1. a-InGaZnO4 obtained at a quenching rate of 3 K ps⁻¹, O atom (bonded to 2 In and 1 Zn at 1.91 to 2.09 Å), non-defective cell, melt-quench realization 7: HSE06 on r2SCAN geometries (remark: such values missed their lab check; a learned potential made the glass) quadrupole coupling C_Q of ¹⁷O 5.63 MHz
2. amorphous In-Ga-Zn oxide (In:Ga:Zn = 5:1:3), O atom (bonded to 1 Ga and 2 Zn; 3.87 Å from the defect) at interstitial H (charge +1; as a hydroxyl; nearest metals Zn at 2.3 Å, In at 2.6 Å, In at 2.7 Å, In at 2.7 Å and Zn at 3.0 Å): LAK on r2SCAN geometries (remark: such values missed their lab check; a learned potential made the glass) quadrupole coupling C_Q of ¹⁷O 4.26 MHz
3. amorphous In-Ga-Zn oxide (In:Ga:Zn = 4:2:3), O atom (bonded to 4 In; 3.00 Å from the defect) at interstitial H (charge +1; as a hydroxyl; nearest metals In at 2.7 Å, Ga at 2.7 Å, In at 2.8 Å, In at 2.8 Å and Ga at 3.2 Å): LAK on r2SCAN geometries (remark: such values missed their lab check; a learned potential made the glass) quadrupole coupling C_Q of ¹⁷O 1.78 MHz
4. amorphous oxide with a metal composition of In:Ga:Zn = 1:3:6, O atom (bonded to 2 In and 2 Zn; 3.80 Å from the defect) at interstitial H (charge +1; as a hydroxyl; nearest metals Zn at 2.4 Å, Zn at 2.5 Å, Zn at 2.7 Å, Ga at 2.9 Å and In at 2.9 Å): r2SCAN (remark: such values missed their lab check; a learned potential made the glass) quadrupole coupling C_Q of ¹⁷O 2.06 MHz, field-gradient asymmetry η 0.89
5. amorphous oxide with a metal composition of In:Ga:Zn = 3:1:1, O atom (bonded to 4 In; 3.93 Å from the defect) at an O vacancy (charge 0; the missing O was bonded to 3 In; nearest metals In at 1.7 Å, In at 1.8 Å, In at 2.2 Å, In at 3.2 Å and Ga at 3.6 Å): r2SCAN (remark: such values missed their lab check; a learned potential made the glass) quadrupole coupling C_Q of ¹⁷O 2.59 MHz, field-gradient asymmetry η 0.39
6. amorphous In-Ga-Zn oxide (In:Ga:Zn = 2:1:1), O atom (bonded to 1 In, 2 Ga and 1 Zn at 1.94 to 2.39 Å), defect-free, quenched sample 4: LAK on r2SCAN geometries (remark: such values missed their lab check; a learned potential made the glass) quadrupole coupling C_Q of ¹⁷O -1.32 MHz
7. amorphous oxide with a metal composition of In:Ga:Zn = 3:2:1, O atom (bonded to 2 In and 1 Ga at 1.85 to 2.18 Å), non-defective cell, melt-quench realization 2: r2SCAN (remark: such values missed their lab check; a learned potential made the glass) quadrupole coupling C_Q of ¹⁷O 5.45 MHz, field-gradient asymmetry η 0.19
8. amorphous In-Ga-Zn oxide (In:Ga:Zn = 4:1:1), O atom (bonded to 3 In and 1 Ga; to 2 In and 1 Ga without the defect; 3.09 Å from the defect) at interstitial H (charge +1; as a hydroxyl; nearest metals Zn at 2.3 Å, In at 2.6 Å, Ga at 2.7 Å, In at 2.7 Å and In at 2.9 Å): HSE06 on r2SCAN geometries (remark: such values missed their lab check; a learned potential made the glass; includes a lasting rearrangement of the glass) quadrupole coupling C_Q of ¹⁷O 3.43 MHz
9. amorphous Ga-Zn-O with Ga:Zn = 1:5, O atom (bonded to 1 Ga and 2 Zn; 3.29 Å from the defect) at an O vacancy holding two H (charge +2; as one H on metal and a hydroxyl; the missing O was bonded to 4 Zn; nearest metals Zn at 2.1 Å, Zn at 2.2 Å, Zn at 2.3 Å, Zn at 2.8 Å and Zn at 3.7 Å): HSE06 on r2SCAN geometries (remark: such values missed their lab check; a learned potential made the glass) quadrupole coupling C_Q of ¹⁷O 6.05 MHz
10. amorphous oxide with a metal composition of In:Ga:Zn = 1:2:1, O atom (bonded to 2 In and 1 Ga; 3.37 Å from the defect) at an O vacancy (charge 0; the missing O was bonded to 1 In and 2 Ga; nearest metals In at 1.6 Å, Ga at 1.7 Å, Ga at 2.1 Å, Ga at 3.5 Å and Ga at 3.7 Å): LAK on r2SCAN geometries (remark: such values missed their lab check; a learned potential made the glass) quadrupole coupling C_Q of ¹⁷O 4.70 MHz
11. amorphous oxide with a metal composition of In:Ga:Zn = 3:1:2, O atom (bonded to 3 In and 1 Ga at 1.88 to 2.28 Å), non-defective cell, melt-quench realization 4: r2SCAN with semicore states (remark: such values missed their lab check; a learned potential made the glass) quadrupole coupling C_Q of ¹⁷O 3.56 MHz
12. amorphous In-Ga oxide (In:Ga = 1:1), O atom (bonded to 2 In and 1 Ga at 1.86 to 2.17 Å), defect-free, quenched sample 2: r2SCAN (remark: such values missed their lab check; a learned potential made the glass) quadrupole coupling C_Q of ¹⁷O 5.48 MHz, field-gradient asymmetry η 0.07